DFT results

r²SCAN run on amorphous In-Zn oxide (In:Zn = 1:2), Zn atom (neighbours O at 1.87 and 1.90 Å; nearest metal Zn at 2.64 Å; 2.28 Å from the defect) with the most spin in its sphere at an O vacancy holding one H (charge 0; as H on metal; the missing O was bonded to 1 In and 3 Zn; nearest metals Zn at 2.0 Å, Zn at 2.3 Å, Zn at 2.3 Å, In at 2.4 Å and Zn at 2.7 Å) (remark: not checked against measurements; a learned potential made the glass; it may ionize in a larger cell; the isotropic part lacks core polarization; this form is never the stable one in HSE06) finished: isotropic value of the ⁶⁷Zn hyperfine A tensor = 299 MHz, principal ⁶⁷Zn HFCC (smallest in magnitude) = 287 MHz, ⁶⁷Zn hyperfine coupling A_yy (intermediate-magnitude principal value) = 294 MHz, largest-magnitude principal value of the ⁶⁷Zn hyperfine tensor = 317 MHz
r²SCAN+rVV10 run on bare Cu(110), C atom (in C3H9Si; bonded to 3 H and Si; one of 3 alike) of the adsorbed product of the step SiMe3(NMe2) → SiMe3* + NMe2*, coverage 0.93 per nm² (remark: the product may have lower forms) finished: min. C-H bond distance = 1.09 Å, maximum C–H bond length = 1.10 Å, d(C–Si) = 1.89 Å, height relative to the topmost heavy atom of the surface before adsorption = 2.9 Å
rev-vdW-DF2 run on amorphous SiO2 with 4.1 OH/nm², band of the bend of OH bonded to Si (mixed with the motion of the slab's own bonds; the 3rd highest in wavenumber of 3 such; one mode per cell) at the reacting site before the step O-H* + Si(nPr)(OMe)3 → O-Si(nPr)(OMe)2* + MeOH, 1.5 nm² cell (remark: such values missed their lab check in r2SCAN+rVV10; one small patch, and a learned potential made the glass; less sure, as it couples to atoms that were held) finished: harmonic normal-mode frequency = 817 cm^-1
r²SCAN+rVV10 run on H–Ge(111) (one Ge–H bond per surface Ge), band of the rock of CH3 bonded to N (mixed with the antisymmetric N-C stretch of CH3 bonded to N; the 3rd highest in wavenumber of 3 such; 6 modes per cell) at the reacting site after the step Ge-H* + Hf(NMe2)4 → Ge-Hf(NMe2)3* + HNMe2, 1.2 nm² cell (remark: the product may have lower forms) finished: intensity-weighted mean harmonic frequency = 1083 cm^-1, harmonic frequency with H replaced by D = 831 cm^-1